With r²SCAN, we obtain for the (10-10) surface of ScGaAl2O6 in P-3m1 (8.2 Å film) an electron affinity of 3.38 eV.
Calculations on a neutral Zr vacancy (next to 4 S and 2 Se) in a sheet of Zr3S2Se4 (27-atom cell) with mBEEF (remark: doubtful) yield an electron affinity of 4.88 eV.